Simulation summary

compound & space group & system & measured & functional & remark & result \\
\hline
Ga8 S1 Se6 Te1 & P3m1 & neutral Se monovacancy (V_Se) (site 3 of 6), 48-atom supercell & - & GW (G₀W₀@r2SCAN) & - & theoretical maximum gap around the Fermi energy 0.910 eV; theoretical energy separation between the highest filled and lowest empty states 0.910 eV \\
Ag2 Hg1 Se2 Sn1 Te2 & C2 & substitutional Au on the Ag site (Au_Ag), 1 out of 8 & - & SCAN0 & - & theoretical maximum gap around the Fermi energy 1.044 eV; theoretical energy separation between the highest filled and lowest empty states 1.044 eV \\
zinc-blende cadmium(II) selenide & F-43m & - & band gap 1.7 eV (zincblende, 300 K) & ωB97X & - & theoretical maximum gap around the Fermi energy 5.432 eV; theoretical energy separation between the highest filled and lowest empty states 5.432 eV \\
As1 Ga14 In2 P15 & Pm & - & - & SCAN0 & - & theoretical maximum gap around the Fermi energy 2.850 eV; theoretical energy separation between the highest filled and lowest empty states 2.850 eV \\
MgZn7SeTe7 & Cm & neutral Zn vacancy (site 1 of 7), 32-atom cell & - & HSE06 & doubtful: the run may have ended in a false, metastable or unconverged electronic or spin state & theoretical maximum gap around the Fermi energy 1.809 eV; theoretical energy separation between the highest filled and lowest empty states 0.000 eV \\
Cd3 Mg3 S1 Te5 & P3m1 & - & - & r2SCAN+D4 & - & theoretical maximum gap around the Fermi energy 1.067 eV; theoretical energy separation between the highest filled and lowest empty states 1.067 eV \\
chalcopyrite CuBSe2 & - & substitutional Ta on the Cu site (Ta_Cu), 1 out of 8 & - & HSE06 & - & theoretical maximum gap around the Fermi energy 1.107 eV; theoretical energy separation between the highest filled and lowest empty states 0.658 eV \\
Ag1 C1 N1 O1 & P2_1/m & substitutional Se on the N site (Se_N), 1 out of 12 & - & rVV10 & - & theoretical maximum gap around the Fermi energy 2.104 eV; theoretical energy separation between the highest filled and lowest empty states 0.113 eV \\
Mg1 S2 Zn1 & P-4m2 & neutral Zn monovacancy (V_Zn), +1.5% biaxial strain in the (001) plane, 32-atom supercell & - & HSE06 & - & theoretical maximum gap around the Fermi energy 3.163 eV; theoretical energy separation between the highest filled and lowest empty states 0.000 eV; net spin magnetic moment per cell 2 μ_B; maximum atom-resolved spin moment 0.257 μ_B \\
Zn4Se3Te & Pmm2 & Sb substituting for Te, 1 in 4 & - & PBE0 & - & theoretical maximum gap around the Fermi energy 1.377 eV; theoretical energy separation between the highest filled and lowest empty states 0.000 eV \\
stannite CZGeS & I-42m & substitutional Co on the Cu site (Co_Cu), 1 out of 10 & undoped Cu2ZnGeS4 (stannite, I-42m): band gap 2.25 eV (300 K, direct) & r2SCAN+rVV10 & doubtful: the run may have ended in a false, metastable or unconverged electronic or spin state & theoretical maximum gap around the Fermi energy 0.490 eV; theoretical energy separation between the highest filled and lowest empty states 0.109 eV \\
Pb4 Sn1 Te6 Zn1 & P1 & - & - & r2SCAN & - & theoretical maximum gap around the Fermi energy 0.407 eV; theoretical energy separation between the highest filled and lowest empty states 0.407 eV \\